Computed values

Task: estimate the a calculation of effective masses (r²SCAN on HSE06's structure, without spin-orbit coupling) result for SiC (P42/mnm).
Answer: separation ΔE between the top valence band and the next lower band at the hole band edge 0.35 eV

Task: estimate the a calculation of effective masses (r²SCAN on HSE06's structure, without spin-orbit coupling) result for Pb₃O₄ (P4₂/mbc, No. 135).
Answer: separation ΔE between the top valence band and the next lower band at the hole band edge 0.00 eV

Q: What does a calculation of effective masses (r²SCAN on HSE06's structure, without spin-orbit coupling) give for LiZn₂BS₄ (I4̄, No. 82)?
A: The separation ΔE between the top valence band and the next lower band at the hole band edge is 0.00 eV.

Task: estimate the r2SCAN result for Cs₃RbTlAl₃S₈ (C2, No. 5).
Answer: separation ΔE between the top valence band and the next lower band at the hole band edge 0.25 eV, minimum splitting between the top two valence bands near the VBM 0.10 eV and energy separation between the VBM and the opposite-spin valence band edge 0.00 eV